Within r²SCAN-L, Mg3PtSi3Ge2 (P-62m) is found to have a density of states within about 0.2 eV of the Fermi level of 0.320 states/eV per atom.
Within DFT-LDA, Ca4Au (Pm-3m) (lattice fixed to that of Ca4Ni) is found to have a density of states within about 0.2 eV of the Fermi level of 0.883 states/eV per atom.
Ru2NiAl3 (P-3m1) (pressure: 2.5 GPa) was studied in GGA-PBEsol, where its density of states within about 0.2 eV of the Fermi level equals 0.230 states/eV per atom.
Ag2Zn5Al (I4/mmm) was studied in r²SCAN+SOC, where its density of states within about 0.2 eV of the Fermi level equals 0.301 states/eV per atom.
Within SG4, Nb4AlGeC2 (P-6m2) is found to have a density of states within about 0.2 eV of the Fermi level of 0.373 states/eV per atom.
Within GGA-PBEsol, TiV3C2P2 (P3m1) is found to have a density of states within about 0.2 eV of the Fermi level of 0.356 states/eV per atom, a shear modulus (Hill average) of 160.0 GPa, a Young's modulus (Hill average) of 390.5 GPa, an elastic constant C11 of 390.3 GPa, an elastic constant C12 of 118.5 GPa and an elastic constant C13 of 168.1 GPa.
Within r²SCAN+rVV10, AgCuPS4 (I-4) (-3% biaxial strain in the (001) plane) is found to have a density of states within about 0.2 eV of the Fermi level of 0.803 states/eV per atom, an energy relative to the unstrained cell of 3.946 meV/atom and a mean in-plane stress, positive in tension of -0.788 GPa.
LaYSn2 (Amm2) was studied in WC, where its density of states within about 0.2 eV of the Fermi level equals 0.717 states/eV per atom and its mean Fermi velocity equals 3.472 10⁵ m/s.